formula & space group & case & method & remark & result \\
\hline
MoZrHfGe$_2$ & Cmmm & - & PET-OMat-S (machine-learned potential) & - & average volume per atom 17.8 A^3/atom \\
NiCaGe (100) & P4/nmm & 8.3 Å thick film & DFT-LDA & doubtful: it includes the strain energy of another functional's geometry & γ$_{surf}$ 1.10 J m-2 \\
Ni$_5$Pt$_7$ & P2/m & Ni$_{\mathrm{Pt}}^{0}$ defect (next to 7 Ni and 5 Pt), 24-atom simulation cell & HSE06 hybrid DFT & - & mean density of states in a window of roughly ±0.4 eV centred on E$_F$ 0.397 states/eV per atom; DOS spin polarization near E$_F$ -16.36 %; net μ$_{spin}$ per cell 15.86 μ_B; maximum site-projected spin moment 1.345 μ_B \\
BiSb$_3$Se$_4$Te$_2$ & Cm & nanosheet, thickness of 2 layers & rVV10 & - & cleaving energy 0.43 J m-2 \\
PtCa$_2$O$_4$ (100) & Pbam & 11.4 Å thick film & DFT (PBEsol) & - & ionization energy 4.16 eV \\
SrGeTeO$_6$ (11$\bar{2}$0) & P312 & 10.2 Å thick film & HSE06 hybrid DFT & - & electron affinity 4.29 eV \\
PdScSi & - & (11$\bar{2}$0) slab, about 11 Å thick, orientation given in the ordered crystal's axes, with nickel in place of the outermost palladium & r2SCAN meta-GGA & - & work function Φ 4.19 eV \\
NbSe$_2$ & P$\bar{6}$m2 & Pb$_{\mathrm{Nb}}$ defect (site 3 of 3), 1 of 12 replaced & GFN1-xTB (tight binding) & doubtful: it relaxed to a cell whose proportions differ from the given one's by over 8% & mean density of states in a window of roughly ±0.4 eV centred on E$_F$ 1.061 states/eV per atom \\
Nb2IrPdSi2 & Pmc21 & (010) surface, 22.0 Å film & vdW-DF3-opt1 & doubtful: it includes the strain energy of another functional's geometry & γ$_{surf}$ 2.93 J m-2 \\
MnAlTe4 & P2/m & - & LDA (VWN) & - & net magnetization 0.46 μB/atom \\
Au$_8$Ca$_3$Si$_3$ & P$\bar{1}$ & V$_{\mathrm{Si}}^{0}$ defect (5-fold site), 28-atom supercell, referenced to the pure elements & vdW-DF-C09 & doubtful: it includes the strain energy of another functional's geometry & formation energy E$_f$ 1.15 eV \\
Ni$_3$Ti$_2$Si$_4$ & Cmce & - & PET-OMat-S (machine-learned potential) & without LO-TO splitting & ω$_{max}$(Γ) 484 cm⁻¹ \\
VHfO$_4$ (100) & C2/m & 6.0 Å thick film & TASK & - & maximum site-projected spin moment 1.106 μ_B \\
Fe4Pt2Pd2Ni & C2/m & (100) surface, 21.5 Å film & HSE06 hybrid DFT & - & theoretical E$_{gap}$ 0.00 eV \\
InHfMg$_2$ & P4/mmm & W$_{\mathrm{Hf}}$ defect, 1 of 8 replaced & r2SCAN+SOC & - & mean density of states in a window of roughly ±0.4 eV centred on E$_F$ 0.396 states/eV per atom \\
HgZn2Se3 & Cc & - & PET-OMat-S (machine-learned potential) & - & Hill shear modulus 21.99 GPa; VRH Young's modulus 57.58 GPa; Poisson's ratio (Voigt–Reuss–Hill average) 0.309; polycrystalline longitudinal sound velocity 3.613 km/s; polycrystalline transverse sound velocity 1.899 km/s; Debye characteristic temperature from elastic data 214.0 K \\